Simulation summary

According to DFT-HSE06, a complex of a substitutional yttrium impurity at the aluminum site and a substitutional zinc impurity at the aluminum site (YAl–ZnAl) in AlN (charge 0, spin 1/2, about Cs symmetry, nucleus: Al with 4 N at 1.85 to 1.91 Å, 3.38 Å from the atom with the most spin, mean of 2 alike) (remark: the isotropic part lacks core polarization) has a ²⁷Al principal hyperfine constant A_ii (smallest in magnitude) of -2.31 MHz, an intermediate-magnitude principal value of the ²⁷Al hyperfine tensor of -3.33 MHz and a largest-magnitude principal value of the ²⁷Al hyperfine tensor of -3.58 MHz.